DFT results

SrCuS<sub>2</sub>O<sub>8</sub> (P-1) | r2SCAN meta-GGA | shear modulus: 33.5 GPa | Young's modulus: 85.1 GPa | Poisson ratio: 0.27 | density: 4.03 g/cm³ | hydrostatic bulk modulus: 55.2 GPa | universal anisotropy index: 1.1
Na2LiBe2F7 (P-421m) | r2SCAN meta-GGA | shear modulus: 16.7 GPa | Young's modulus: 44.3 GPa | Poisson ratio: 0.33 | density: 2.49 g/cm³ | hydrostatic bulk modulus: 42.4 GPa | universal anisotropy index: 0.82